1. anticotunnite Li₂O, (001) biaxial strain, ε = -1.2%: r2SCAN+D3(BJ)-ATM ε(0) 11.4; vs lab value: unstrained Li2O (Fm-3m): static permittivity 6 (at 7-15 GHz, before irradiation, microwave cavity perturbation)
2. Co3 Ga2 Ge1 [Cmmm, no. 65], under +1.2% shear between [100] and [001]: HSE06 net magnetization 0.42 μ_B/atom
3. N5 Nb2 Ta2 V1 [P3m1, no. 156]: rSCAN mean density of states in a window of roughly ±0.2 eV centred on EF 0.067 states/eV per atom
4. KNbTe2 [P63/mmc]: BEEF-vdW hole conductivity effective mass (directional harmonic mean) 0.753 m_0
5. CoPt2Ni [P2/m]: LDA volume 12.8 Å^3/atom
6. Ga2 Ge3 In1 La3 Y3 [C2, no. 5], (001) biaxial strain, ε = -1.5%: PBEsol volume 24.7 Å^3/atom
7. Ni1 O16 V4 Zn5 [C2/m, no. 12]: HSE06 highest Γ-point phonon frequency of the simulation cell 926.3 1/cm, largest single-site spin moment (m_max) 1.743 Bohr magnetons, ΔE_mix vs. Cmce Zn₃V₂O₈ and Cmce Ni₃V₂O₈ 1.061 meV/atom
8. Cu2 Fe1 In1 Se4 [I4̄2m, no. 121]: PBEsol volume 22.1 Å^3/atom
9. Pd5 Zn1 [P6̄2m, no. 189]: PBEsol (remark: without LO-TO splitting) highest-frequency Γ mode without LO–TO splitting 221 1/cm
10. InAl2P3 [Immm]: GFN1-xTB (tight binding) (remark: without LO-TO splitting) highest-frequency Γ mode without LO–TO splitting 326 1/cm
11. Ir3 Rh1 [Pm3̄m, no. 221]: LDA+SOC (remark: doubtful) average Fermi velocity 5.321 10⁵ m/s
12. Hg1 O1 [P3₂21, no. 154], under uniaxial strain of +0.8% in the [0001] direction: r2SCAN+D4 theoretical bandgap 1.67 eV; vs lab value: unstrained Hg1 O1 (Pnma): band gap 2.21 eV (300 K)
13. Pd3 Ti2 Zn6 Zr1 [Imm2, no. 44]: AM05 (remark: doubtful: it includes the strain energy of another functional's geometry) formation energy -0.43 eV/atom
14. C1 Zn2 [P3̄m1, no. 164]: PET-MAD-S 1.6 (machine-learned potential) (remark: doubtful: the cell is unstable against strain in DFT) C11 199.4 GPa, C12 25.23 GPa, C13 13.89 GPa, C33 72.14 GPa, C44 -27.22 GPa
15. Ag9 Li1 [P4/mmm, no. 123]: r2SCAN volume 17.0 Å^3/atom
16. Au1 Ba1 Ge1 Si2 [I4mm, no. 107]: r2SCAN ρ0λ along c 77.49 10⁻¹⁶ Ω m²